First-principles data

When the (010) surface of Pt2AuZn6 in C2/m (7.6 Å film) is calculated with SG4 (remark: doubtful: it includes the strain energy of another functional's geometry), the surface energy γ is 1.50 J/m^2.
We ran SevenNet-0 (machine-learned potential) on the (100) surface of CoIn5 in I4/mcm (3.5 Å film) and found that its surface energy γ is 0.56 J/m^2.
We ran PBEsol on a (11-20)-oriented surface of hexagonal ZnLaAsN in P63mc (6.0-Å-thick slab) and found that its surface energy γ is 0.83 J/m^2.
We ran HSE06 on a (10-10)-oriented surface of rhombohedral InZnPd4Sc2 in R-3m (5.2-Å-thick slab) (remark: doubtful: it includes the strain energy of another functional's geometry) and found that its surface energy γ is 1.37 J/m^2.
We ran PET-OMat-S (machine-learned potential) on a (100)-oriented surface of tetragonal Ni2NdGe2 in I4/mmm (8.1-Å-thick slab) and found that its surface energy γ is 1.28 J/m^2.
We ran r2SCAN on a (001)-oriented surface of orthorhombic MoV11 in Immm (6.3-Å-thick slab) and found that its surface energy γ is 2.78 J/m^2.
We ran PBEsol on a (110)-oriented surface of tetragonal ordered CuS0.5Te0.5 in I-42d (5.8-Å-thick slab) and found that its surface energy γ is 0.45 J/m^2.
When a (100)-oriented surface of orthorhombic HgCd2S2Se in Cmc21 (18.9-Å-thick slab) is calculated with PBEsol, the surface energy γ is 0.37 J/m^2.
When a (001)-oriented surface of tetragonal WSc in P4/nmm (22.5-Å-thick slab) is calculated with SOGGA (remark: doubtful: it includes the strain energy of another functional's geometry), the surface energy γ is 0.88 J/m^2.
We ran r2SCAN on a (100)-oriented surface of tetragonal Pt3Fe in I4/mmm (3.9-Å-thick slab) and found that its surface energy γ is 2.11 J/m^2.
When the (10-10) surface of HfPdAs in P-62m (5.7 Å film) is calculated with r2SCAN, the surface energy γ is 1.59 J/m^2.
When a (010)-oriented surface of monoclinic Ni2Sr2As2N in C2/m (4.0-Å-thick slab) is calculated with HSE06 (remark: doubtful: it includes the strain energy of another functional's geometry), the surface energy γ is 0.85 J/m^2.
We ran WC on a (110)-oriented surface of monoclinic Hf3Co2Si4 in C2/m (14.2-Å-thick slab) (remark: doubtful: it includes the strain energy of another functional's geometry) and found that its surface energy γ is 2.19 J/m^2.
When a (010)-oriented surface of orthorhombic Sc5As4Se in Immm (10.8-Å-thick slab) is calculated with r²SCAN+SOC (remark: doubtful: it includes the strain energy of another functional's geometry), the surface energy γ is 0.69 J/m^2.
We ran EAM (force field) on a (311)-oriented surface of L1₂-ordered AgPt3 (3.6-Å-thick slab) and found that its surface energy γ is 2.40 J/m^2.
We ran r²SCAN+D3(BJ)-ATM on the (11-20) surface of ZnAlPS in R3m (9.6 Å film) and found that its surface energy γ is 0.91 J/m^2.